## (001)-oriented ferroelectric KNbO3 film (P4mm) sandwiched between short-circuited cobalt-terminated CoAl(001) electrodes, 17 cation planes thick, ending in KO, CsCl-type CoAl strained to fit the film, abrupt single-domain model, at the interface that the polarization points away from
r2SCAN+rVV10 results
remark: not checked against measurements
distance from the film's outermost cations to the electrode's first plane: 2.27 Å
buckling of the electrode's first plane: 0.27 Å
Bader charge of the nearer half of the electrode: 2.07 e/nm²
mean Bader charge of the film's outermost O: -1.15 e
greatest height of the film's O beyond its outermost cations: 0.34 Å

## O2 adsorbed on amorphous Si2N2O with 1.7 NH2, 3.4 OH and 3.4 NH per nm², coverage 0.85 per nm², reacted: split into O (on N) and O (on Si), 1 O-O bond opened
RPBE-D3//r2SCAN+rVV10 results
remark: not checked against measurements; one small patch, and a learned potential made the glass; the surface is metastable, as it has a lower form; other products may be lower
reactive adsorption energy from the gas (negative if exothermic): -0.08 eV

## amorphous Ga2O3, O atom (neighbours Ga at 1.77 Å (which has 4 O), Ga at 1.94 Å (3 O), Ga at 1.95 Å (6 O); 3.23 Å from the defect) at an O vacancy (charge 0; the missing O was bonded to 3 Ga; nearest metals Ga at 1.7 Å, Ga at 1.9 Å, Ga at 3.1 Å, Ga at 3.2 Å and Ga at 3.7 Å)
LAK with a full core hole on r2SCAN geometries results
remark: such values missed their lab check; a learned potential made the glass; includes a lasting rearrangement of the glass
shift of the onset of the O K-edge absorption (relative to the same atom without the defect): -0.54 eV
shift of the centroid of the O K-edge absorption (relative to the same atom without the defect): 0.08 eV

## amorphous In-Zn oxide (In:Zn = 1:1), O atom (bonded to 3 In and 1 Zn; 2.73 Å from the defect) at an O vacancy (charge +2; the missing O was bonded to 3 In and 1 Zn; nearest metals Zn at 2.1 Å, In at 2.4 Å, In at 2.6 Å, In at 2.7 Å and Zn at 2.8 Å)
r2SCAN results
remark: such values missed their lab check; a learned potential made the glass
quadrupole coupling C_Q of ¹⁷O: 2.89 MHz
field-gradient asymmetry η: 0.67

## free pair of neutral palladium and lanthanum atoms, lowest-energy spin-unrestricted solution found
scalar-relativistic CCSD(T) results
remark: unlike r2SCAN's
net number of unpaired spins (0.7 Å apart): 5

## decomposition of SiHCl3* into SiHCl2* and Cl* over Si/Ti-terminated TiSi2(131) in the C54 phase (lattice constants ordered a < b < c)
rev-vdW-DF2 results
remark: this method missed its lab check
activation barrier from the adsorbed reactant: 0.18 eV
energy of the transition state relative to the gas-phase reactant: -0.79 eV

## the gas-phase reaction SiMeCl3 + NH3 → SiCl3(NH2) + CH4
CCSD(T)//PBE0-D3(BJ) results
remark: not checked against measurements; the barrier from the reactants' complex may be much higher
activation enthalpy at 298 K (one step, from separated reactants): 213.3 kJ/mol

## amorphous In-Zn oxide (In:Zn = 1:5), Zn atom (bonded to 4 O at 1.92 to 2.04 Å), defect-free, quenched sample 1
r2SCAN with semicore states results
remark: such values missed their lab check; a learned potential made the glass
quadrupole coupling C_Q of ⁶⁷Zn: -20.8 MHz

## GaEt3 adsorbed on bare bixbyite In2O3(111), non-dissociative adsorption, θ = 0.56 nm⁻²
r2SCAN+rVV10 results
net Bader charge on the adsorbate: 0.00 e
vacuum level shift on adsorption: -0.14 eV

## amorphous SiO2 with 4.1 OH/nm², reaction W(CO)6 → W(CO)5* + CO at a full inhibitor layer of (dimethylamino)trimethylsilane (bound by SiMe3(NMe2) + H* → SiC3H9* + C2H7N; 2.8 per nm²), less one molecule per cell,, simulation cell cross-section 1.45 nm²
HSE06-D3(BJ)//r2SCAN+rVV10 results
remark: not checked against measurements; one patch of a glass that a learned potential made; the slab has a lower form
transition-state energy (relative to the separated reactants): 1.00 eV
activation barrier (from the adsorbed state): 1.71 eV
shift of the transition-state energy by the inhibitor (inhibited less uninhibited surface, each at its best site): 0.55 eV
reaction energy (from the separated reactants to the adsorbed products): 0.63 eV
reaction energy (from the separated reactants to the separated products): 0.80 eV

## gaseous TeO(OH)2, name: dihydroxooxotellurium
binary-encounter-Bethe (BEB) theory on Hartree-Fock orbitals with an ωB97M-V threshold results
remark: not checked against measurements
peak total electron-impact ionization cross section: 8.53 Å²
electron energy at the peak of the ionization cross section: 88 eV

## β-Si3N4(0001) with 6.0 NH2 and 6.0 NH per nm², F atom (no bond to the surface; accepting 4 H bonds from N) of reacted XeF2 (split into Xe (with no bond to the surface), F (with no bond to the surface) and F (on Si)), coverage 0.67 per nm²
HSE06 ΔSCF on r2SCAN+rVV10 geometries results
remark: its lab check passed, but had no case like this; other products may be lower
core-level F 1s binding energy (from the vacuum level of the adsorbate-free surface, calibrated to one measured line): 685.20 eV

## normal Si-Si linkage near the interface of Si-lattice-matched strained Si0.5Ge0.5(001) with SiO2, 1.6 Å into the Si0.5Ge0.5 from interface 1, total charge 0, reaction: Si-Si + HF → Si-F + H-Si
RPBE + transition-state theory with a kT/h prefactor results
remark: one path at one site in one model; not checked against measurements
log10 of the zero-point-corrected forward rate per second (at 125 °C): -8.7
log10 of the zero-point-corrected forward rate per second (at 400 °C): 0.4

## amorphous InGaZnO_x (In/Ga/Zn molar ratio 3/1/2), In atom (bonded to 5 O; 3.03 Å from the defect) at an O vacancy holding two H (charge +2; as one H on metal and a hydroxyl; the missing O was bonded to 1 In, 1 Ga and 2 Zn; nearest metals Zn at 1.7 Å, Ga at 2.0 Å, Zn at 2.1 Å, In at 3.0 Å and Ga at 3.4 Å)
LAK on r2SCAN geometries results
remark: such values missed their lab check, which had only other elements; a learned potential made the glass; includes a lasting rearrangement of the glass
quadrupole coupling C_Q of ¹¹⁵In: 388 MHz

## one N atom replacing one O atom in amorphous In-Ga-Zn oxide (In:Ga:Zn atomic ratio 4:2:3), O site, original bond lengths 1.80 Å (Ga), 1.89 Å (Zn), 2.14 Å (In)
HSE06 results
remark: a learned potential made the glass; not checked against measurements, and a related check on crystals missed; one site in one model
transition level above valence band (+1/-1): 1.34 eV

## an isolated pair of neutral Ca and Hf atoms, lowest electronic state found, relative to the separate atoms
scalar-relativistic CCSD(T) results
remark: not checked against measurements; lacks spin-orbit coupling, which matters here
interaction energy (1.6 Å apart): 13.75 eV
interaction energy (1.8 Å apart): 6.845 eV
interaction energy (2 Å apart): 3.664 eV
interaction energy (2.2 Å apart): 2.279 eV
interaction energy (2.4 Å apart): 1.122 eV
interaction energy (2.6 Å apart): 0.489 eV

## SiH4 adsorbate on non-crystalline HfO2 with an areal density of 6.7 OH groups per nm², non-dissociative adsorption, θ = 0.84 nm⁻²
RPA@PBEsol//r2SCAN+rVV10 results
remark: not checked against measurements; one small patch, and a learned potential made the glass
adsorption energy (negative if bound): -0.26 eV

## bare W(110), reaction Hf(OiPr)4 → Hf(OiPr)3* + OiPr* (Hf(OiPr)4 = tetraisopropoxohafnium) at a full inhibitor layer of acetylacetone (enol) (bound by Hacac → C5H7O2* + ½ H2; 2.7 per nm²), 1.48 nm² cell
optB88-vdW//r2SCAN+rVV10 results
remark: not checked against measurements
reaction energy (from the separated reactants to the adsorbed products): 0.76 eV

## N2H4* → NH2NH* + H* on Mo(110) precovered with 7.1 F/nm², cell cross-section 1.12 nm^2
harmonic transition-state theory on RPBE//rev-vdW-DF2 results
remark: the layer rearranges into a higher form than its reference, and a lower one may exist; any barrier to entering the layer is left out
log10 of the reaction probability per collision from the gas (300 °C, if the layer doesn't block it): -5.5

## Hf2PbC in P63/mmc, r2SCAN structure
LAK + Boltzmann transport with a constant mean free path results
remark: not checked against measurements
transverse orbital magnetoresistance Δρ/ρ (averaged over three axes, with field times mean free path at 100 T nm): 1.6 %
transverse orbital magnetoresistance Δρ/ρ (averaged over three axes, with field times mean free path at 1000 T nm): 42 %
longitudinal orbital magnetoresistance Δρ/ρ (averaged over three axes, with field times mean free path at 100 T nm): 0.83 %
longitudinal orbital magnetoresistance Δρ/ρ (averaged over three axes, with field times mean free path at 1000 T nm): 13 %

## dissociation of adsorbed AlHI into adsorbed AlI and H on the Al/Co-terminated CoAl(110) surface
r2SCAN+rVV10//rev-vdW-DF2 results
remark: the same calculation in rev-vdW-DF2 missed its lab check; the slab's lower magnetic state isn't used
activation barrier from the adsorbed reactant: 0.02 eV

## zinc-blende SiGe in F-43m, vacancy of Si next to interstitial H, an ordered alloy, charge -2, spin 1/2, about Cs symmetry, nucleus: Si with 4 Ge at 2.40 to 2.43 Å, 4.47 Å from the atom with the most spin, mean of 2 alike
HSE06 results
remark: rough, as it's sensitive to the k-mesh; the isotropic part lacks core polarization
isotropic ²⁹Si hyperfine coupling a: -8.50 MHz
axial ²⁹Si hyperfine coupling b (A∥ = a + 2b): -1.57 MHz

## gaseous TaH2Cl2⁻, triplet, anion of: dichlorodihydridotantalum
ωB97X-D3(BJ) results
Hirshfeld charge on the Ta atom: 0.13 e
Hirshfeld charge on each H atom: -0.22 e
Hirshfeld charge on each Cl atom: -0.35 e
Hirshfeld spin population on the Ta atom: 1.73
Hirshfeld spin population on each H atom: 0.04
Hirshfeld spin population on each Cl atom: 0.09

## clean Ru(10-10) surface after uptake of 1.1 O atoms/nm², 0.92 nm^2 surface supercell
rev-vdW-DF2//r2SCAN+rVV10 results
remark: its electronic state is in doubt; r2SCAN+rVV10 missed its lab check on level shifts; r2SCAN+rVV10's magnetism here may be an artefact
work function: 5.15 eV
change in work function from the unmodified surface: 0.14 eV

## cubic RuSi (ruthenium monosilicide) in No. 221, substitutional H (H_Ru) in the off-centre configuration
r2SCAN results
remark: not checked against measurements
formation energy relative to that of H's most stable site (extreme Ru-rich limit, where a native defect costs no energy): 0.82 eV
formation energy relative to that of H's most stable site (extreme Si-rich limit, where a native defect costs no energy): 0.00 eV
formation energy relative to that of H's most stable site (chemical potentials midway between their two extremes): 0.09 eV

## an isolated pair of neutral Co and Kr atoms, lowest electronic state found, relative to the separate atoms
scalar-relativistic r2SCAN results
remark: not checked against measurements
interaction energy (0.25 Å apart): 9968.0 eV
interaction energy (0.3 Å apart): 6596.2 eV
interaction energy (0.35 Å apart): 4380.8 eV
interaction energy (0.4 Å apart): 3000.5 eV
interaction energy (0.45 Å apart): 2139.6 eV
interaction energy (0.5 Å apart): 1570.6 eV

## ionization equilibrium [Co(C2HO4)(H2O)5]⁺ ⇌ H⁺ + [Co(C2O4)(H2O)4] + H2O in aqueous media, ligand, in any protonation state: oxalate
LC-ωPBE-D3(BJ)/SMD//B3LYP-D4 with no outer waters and a literature proton hydration energy results
remark: the same calculation in ωB97M-V/SMD missed its lab check; the method's mean absolute error on like measurements is 4.1 log units
pKa at 25 °C: -2.2

## free pair of neutral xenon and bismuth atoms, lowest electronic state identified
scalar-relativistic r2SCAN results
energy of the next electron configuration found above the lowest (3 Å apart): 0.55 eV

## monoclinic Al8 Mo3 in No. 12, Mo self-interstitial (Mo_i), β = 101° cell, defect forces one Al out of its lattice position
PBEsol + dilute-defect thermodynamics results
remark: not checked against measurements
effective formation energy at low temperature (stoichiometric crystal): 5.45 eV

## gas-phase dissociative ionization e⁻ + Hf(NHMe)4 → Hf(NHMe)3⁺ + NHMe + 2 e⁻
ωB97M-V//ωB97X-D3(BJ) results
remark: not checked against measurements
thermochemical threshold energy at 0 K: 9.73 eV

## bare Cu(111), O atom (bonded to C, and to Cu of the surface) of intact adsorbed HCOOH, coverage 1.14 per nm²
r2SCAN+rVV10 results
bond length O-C: 1.22 Å
bond length O-Cu (to the surface): 2.10 Å
height above the adsorbate-free surface's top heavy atom: 2.2 Å

## gas-phase dissociation HfCl3(NEt2)⁻ → HfCl3 + NEt2⁻
ωB97M-V//ωB97X-D3(BJ) results
remark: not checked against measurements
dissociation energy at 0 K: 4.20 eV